Simulation summary

trigonal ordered Sc0.5Al0.5N (P3m1), biaxially strained by +1.5% in the (0001) plane / DFT-PBE / strain energy E_s: 3.562 meV atom⁻¹ / average in-plane stress (tensile positive): 2.953 GPa